DFT results

ordered Al0.5In0.25Ga0.25N (I-4, No. 82) by HSE06 (remark: doubtful: it includes the strain energy of another functional's geometry) => ΔE_mix vs. I-42m In3GaN4 and I-42m Al3GaN4 21.54 meV/atom